Calculated properties

DFT-PBEsol run on rhombohedral CoGa₄LaRh₂ in No. 166 (remark: without LO-TO splitting) finished: highest zone-center phonon = 232 cm-1
PET-MAD-S 1.6 (machine-learned potential) run on monoclinic Ba₃Ge₂Zn₄ in No. 12 (remark: without LO-TO splitting) finished: highest zone-center phonon = 175 cm-1
SevenNet-0 (machine-learned potential) run on Pd3InSn in C2/m (remark: without LO-TO splitting) finished: highest zone-center phonon = 179 cm-1
SevenNet-0 (machine-learned potential) run on HfRh6Al5 in Cmmm (remark: without LO-TO splitting) finished: highest zone-center phonon = 341 cm-1
rev-vdW-DF2 run on monoclinic Cl₂HfS₂ in No. 12 (remark: without LO-TO splitting) finished: highest zone-center phonon = 507 cm-1
DFT-PBEsol run on HgZn3SSe3 in Cm (remark: without LO-TO splitting) finished: highest zone-center phonon = 296 cm-1
PET-MAD-S 1.6 (machine-learned potential) run on tetragonal Bi₄Sc₅Te in No. 87 (remark: without LO-TO splitting) finished: highest zone-center phonon = 181 cm-1
DFT-PBEsol run on NaPSe3 in C2/m (remark: without LO-TO splitting) finished: highest zone-center phonon = 476 cm-1
SevenNet-l3i5 (machine-learned potential) run on ScZrTaO6 in P42nm (remark: without LO-TO splitting) finished: highest zone-center phonon = 785 cm-1
DFT-PBEsol run on trigonal AsBiHg in No. 156 (remark: without LO-TO splitting) finished: highest zone-center phonon = 142 cm-1
PET-MAD-S 1.6 (machine-learned potential) run on In4GaTe3Se2 in R3m (remark: without LO-TO splitting) finished: highest zone-center phonon = 133 cm-1
MACE-MPA-0 (machine-learned potential) run on tetragonal CdNaPS₄ in No. 82 (remark: without LO-TO splitting) finished: highest zone-center phonon = 490 cm-1